Calculated properties

compound & symmetry & case & method & remark & result \\
\hline
In4Ga2P3Sb3 & Pmm2, #25 & Ge atom occupying a Sb lattice site (Ge_Sb) (site 1 of 3), 1 out of 6 & DFT-LDA & - & calculated HOMO-LUMO energy gap ΔEHL 0.000 eV \\
ordered Ge0.125Si0.875 & Amm2, #38 & Ga atom occupying a Ge lattice site (Ga_Ge), 1 out of 4 & GFN1-xTB (tight binding) & - & calculated HOMO-LUMO energy gap ΔEHL 0.000 eV \\
ordered W0.5Mo0.5STe & P3m1, #156 & Cl atom occupying a S lattice site (Cl_S) (site 4 of 4), doped with 8.33% chlorine & PBE+D3(BJ) & - & calculated HOMO-LUMO energy gap ΔEHL 0.000 eV \\
ordered Ge0.25Si0.75 & P3m1, #156 & neutral Si vacancy (V_Si) (site 7 of 9), 36-atom supercell & HSEsol & doubtful: the moment doesn't fit the electron count, so bands are partly filled on this k-mesh & calculated HOMO-LUMO energy gap ΔEHL 0.000 eV; net spin magnetic moment per cell 2.5 μ_B; largest on-site spin moment 0.175 μ_B \\
ordered Sn0.5Ge0.5S1.5Se0.5 & P1, #1 & Cl atom occupying a S lattice site (Cl_S) (site 1 of 3), 1 out of 18 & r2SCANh & - & calculated HOMO-LUMO energy gap ΔEHL 1.271 eV; net spin magnetic moment per cell 1 μ_B; largest on-site spin moment 0.162 μ_B \\
moissanite-6H (SiC) & - & neutral C vacancy (V_C) (site 2 of 3), 48-atom supercell & GFN1-xTB (tight binding) & - & calculated HOMO-LUMO energy gap ΔEHL 0.000 eV \\
CdSbS2Br & C2/m, #12 & Si atom occupying a Sb lattice site (Si_Sb), doped with 25% silicon & HSE06@PBE & - & calculated HOMO-LUMO energy gap ΔEHL 0.988 eV; net spin magnetic moment per cell 1 μ_B; largest on-site spin moment 0.239 μ_B \\
2H-WS2 & P63/mmc & N substituting for S, under +3% of biaxial strain in the (0001) plane, 6.25% N & PBE+D3(BJ) & - & calculated HOMO-LUMO energy gap ΔEHL 0.000 eV \\
Ge2TiSiN4O2 & P1 & C substituting for N (site 2 of 4), 25% C & HSE06 hybrid DFT & - & calculated HOMO-LUMO energy gap ΔEHL 2.373 eV; net spin magnetic moment per cell 1 μ_B; largest on-site spin moment 0.388 μ_B \\
ordered Si0.5Ge0.5 & Imm2, #44 & neutral Si vacancy (V_Si), biaxially strained by -1% in the (001) plane (tetragonal {100}), cell of 32 atoms & GGA-PBEsol & - & calculated HOMO-LUMO energy gap ΔEHL 0.000 eV \\
WMo3Se8 & P-6m2 & neutral Mo vacancy (site 2 of 2), 36-atom cell & DFT-LDA & doubtful: the moment doesn't fit the electron count, so bands are partly filled on this k-mesh & calculated HOMO-LUMO energy gap ΔEHL 0.000 eV \\
Sn3PtS8 & P-1, #2 & Sb atom occupying a S lattice site (Sb_S) (site 1 of 4), 1 out of 16 & HSEsol & - & calculated HOMO-LUMO energy gap ΔEHL 0.000 eV; largest on-site spin moment 0.250 μ_B \\
Ga3As2Sb & Cm, #8 & neutral Ga vacancy (V_Ga) (site 1 of 6), 36-atom supercell & DFT-LDA & - & calculated HOMO-LUMO energy gap ΔEHL 0.000 eV \\
B20 CoSi & - & - & B3LYP & - & calculated HOMO-LUMO energy gap ΔEHL 0.000 eV \\
Hg3Zn3Se3Te2S & P31m, #157 & Ga atom occupying a Zn lattice site (Ga_Zn), 1 out of 9 & optB88-vdW & - & calculated HOMO-LUMO energy gap ΔEHL 0.000 eV \\
orthorhombic SiS2 & - & As atom occupying a S lattice site (As_S), 1 out of 24 & HSE06@PBE & - & calculated HOMO-LUMO energy gap ΔEHL 1.618 eV; net spin magnetic moment per cell 1 μ_B; largest on-site spin moment 0.275 μ_B \\
ordered In0.5Ga0.5As & P3m1, #156 & neutral In vacancy (V_In) (site 1 of 3), 48-atom supercell & HSE06 hybrid DFT & doubtful: the moment doesn't fit the electron count, so bands are partly filled on this k-mesh & calculated HOMO-LUMO energy gap ΔEHL 0.000 eV; net spin magnetic moment per cell 2 μ_B; largest on-site spin moment 0.339 μ_B \\
2H-MoSe2 & - & neutral Mo interstitial (Mo_i), 24-atom supercell & vdW-DF & - & calculated HOMO-LUMO energy gap ΔEHL 0.000 eV \\
ordered Hf0.5Ti0.5O2 & P2/c, #13 & Bi atom occupying a Ti lattice site (Bi_Ti), doped with 25% bismuth & PBE0 & - & calculated HOMO-LUMO energy gap ΔEHL 1.675 eV; net spin magnetic moment per cell 1 μ_B; largest on-site spin moment 0.141 μ_B \\
ordered CuIn0.5Al0.5O2 & P-6m2, #187 & Si atom occupying an Al lattice site (Si_Al), doped with 16.7% silicon & GGA-PBEsol & - & calculated HOMO-LUMO energy gap ΔEHL 0.000 eV \\
ordered In0.5Ga0.5P0.5As0.5 & P3m1, #156 & neutral Ga on the In site (Ga_In), 36-atom supercell & RPBE & - & calculated HOMO-LUMO energy gap ΔEHL 0.067 eV \\
Hf3S5Se & P3m1, #156 & neutral Se vacancy (V_Se), 36-atom supercell & HSE06 hybrid DFT & - & calculated HOMO-LUMO energy gap ΔEHL 0.000 eV \\
pseudocubic CdIn2Se4 & - & P atom occupying a Se lattice site (P_Se), 1 out of 16 & DFT-LDA & - & calculated HOMO-LUMO energy gap ΔEHL 0.059 eV \\
Bi2Te3 & R-3m, #166 & neutral Te vacancy (V_Te) (6-fold site), biaxially strained by -2.25% in the (0001) plane, cell of 35 atoms & DFT-LDA & doubtful: the step to a band edge, which was taken from another method's bands, may not hold here & calculated HOMO-LUMO energy gap ΔEHL 0.000 eV \\
Sn3SiGe4 & Cm & neutral Sn-on-Si antisite, under -0.5% of biaxial strain in the (11-20) plane (on the ordered crystal's own axes), 32-atom cell & DFT-LDA & - & calculated HOMO-LUMO energy gap ΔEHL 0.000 eV \\
ordered W0.5Mo0.5S0.5Te1.5 & P3m1, #156 & neutral Te vacancy (V_Te) (site 3 of 3), 24-atom supercell & GGA-PBE & - & calculated HOMO-LUMO energy gap ΔEHL 0.000 eV \\
SnSb2Te4 & - & neutral Te vacancy (V_Te) (6-fold site) in a sheet, 28-atom supercell & HSE06 hybrid DFT & - & calculated HOMO-LUMO energy gap ΔEHL 0.151 eV \\
Ga3AlAs4 & P3m1 & neutral Al-on-As antisite (site 4 of 4), 32-atom cell & MS2 & - & calculated HOMO-LUMO energy gap ΔEHL 0.000 eV \\
pilsenite (Bi4Te3) & R-3m & P substituting for Te (3-fold site), 1 in 12 & DFT-LDA & - & calculated HOMO-LUMO energy gap ΔEHL 0.000 eV \\
InGaAlP3 & P3m1, #156 & neutral P on the Ga site (P_Ga), 24-atom supercell & GGA-PBE & - & calculated HOMO-LUMO energy gap ΔEHL 0.000 eV \\
YSc2N3 & C2/m & Al substituting for Sc, 1 in 10 & GGA-PBEsol & - & calculated HOMO-LUMO energy gap ΔEHL 0.026 eV \\
Al2CTe & R3m, #160 & neutral Al on the Te site (Al_Te), 64-atom supercell & HSE06 hybrid DFT & - & calculated HOMO-LUMO energy gap ΔEHL 0.000 eV; largest on-site spin moment 0.009 μ_B \\